First-principles data

compound	symmetry	case	method	remark	electron affinity [eV]
FeC₆H₂O₄N₂·2H₂O	P-1	(110) surface plane, terminated by O over 2 H, from the bulk band edges	r²SCAN+rVV10	-	4.90
PbZrO3	Pbam	(001) surface, ending in O over O and 2 Zr, from the bulk band edges	r2SCAN	-	2.04
CsCu₅Se₃	Pmma	(001) surface plane, terminated by Cs over 2 Se, from the bulk band edges	r2SCAN	The ionisation energy lies outside the usual range, so it may be wrong	1.05
K2SnSe3	P-1	(010) surface, ending in K over Se, from the bulk band edges	HSE06	-	2.15